Simulation summary

With r2SCAN+rVV10, we obtain for hexagonal ordered ZrI₁.₅Cl₁.₅ [P-62m, No. 189] an electron mass (in the ab plane) of 1.4 m_e and an electron mass (along c) of 46 m_e.
Calculations on orthorhombic PdSrO₃ [C222₁, No. 20] with r2SCAN yield an electron mass (along b) of 0.99 m_e, an electron mass (along c) of 1.3 m_e and an electron mass (along a) of 3.5 m_e.
With r2SCAN, we obtain for hexagonal AgF [P-6m2, No. 187] an electron mass (in the ab plane) of 0.40 m_e and an electron mass (along c) of 0.39 m_e.
With r2SCAN+rVV10, we obtain for monoclinic ZrTb₂Rb₂S₆ [C2/m, No. 12] an electron mass (along b) of 0.46 m_e, an electron mass (at 8° from the normal to the bc plane) of 0.86 m_e and an electron mass (at 8° from c) of 1.7 m_e.
With r2SCAN+rVV10, we obtain for orthorhombic GaBa₃As₃ [Pnma, No. 62] an electron mass (along b) of 0.17 m_e, an electron mass (along c) of 1.4 m_e and an electron mass (along a) of 2.0 m_e.
Calculations on tetragonal TiPb₉O₁₁ [P4, No. 75] with r2SCAN+rVV10 yield an electron mass (in the ab plane) of 0.46 m_e and an electron mass (along c) of 0.57 m_e.
With r2SCAN, we obtain for trigonal CeB₁₂H₁₂ [P31c, No. 159] an electron mass (in the ab plane) of 3.8 m_e and an electron mass (along c) of 10 m_e.
With r2SCAN+rVV10, we obtain for trigonal CdTlTeBr [P3m1, No. 156] an electron mass (in the ab plane) of 0.16 m_e and an electron mass (along c) of 1.0 m_e.
Calculations on orthorhombic CrSAt [Pmmn, No. 59] with r2SCAN+rVV10 yield an electron mass (along b) of 0.28 m_e, an electron mass (along a) of 4.7 m_e and an electron mass (along c) of 27 m_e.
With r2SCAN+U+rVV10, we obtain for monoclinic Fe₂OBr₃ [C2/m, No. 12] an electron mass (along b) of 5.3 m_e and an electron mass (at 14° from [10−1]) of 38 m_e.
Calculations on triclinic C₂₆H₃₂Cl₂N₄NiO₂ [P-1, No. 2] with r2SCAN+rVV10 yield an electron mass (at 26° from the normal to the bc plane) of 14 m_e and an electron mass (at 2° from [1−10]) of 32 m_e.
Calculations on triclinic C₂₀H₄₀N₄P₂ [P-1, No. 2] with r2SCAN+rVV10 yield an electron mass (at 21° from [1−11]) of 2.7 m_e, an electron mass (at 32° from [10−1]) of 6.1 m_e and an electron mass (at 4° from [111]) of 10 m_e.
With r2SCAN+rVV10, we obtain for triclinic C₁₀H₈CoN₈O₂ [P-1, No. 2] an electron mass (at 21° from [1−1−1]) of 1.8 m_e, an electron mass (at 13° from [01−1]) of 5.0 m_e and an electron mass (at 18° from [110]) of 26 m_e.
With r2SCAN+rVV10, we obtain for La7PCl12 [R-3] an electron mass (in the ab plane) of 23 m_e and an electron mass (along c) of 0.43 m_e.
Calculations on Ag3HBr4 [P21] with r2SCAN+rVV10 yield an electron mass (at 6° from a) of 0.31 m_e and an electron mass (across that direction) of 0.29 m_e.
With r2SCAN+U, we obtain for CeTiF7 [P21] an electron mass (along b) of 6.8 m_e and an electron mass (along a) of 8.7 m_e.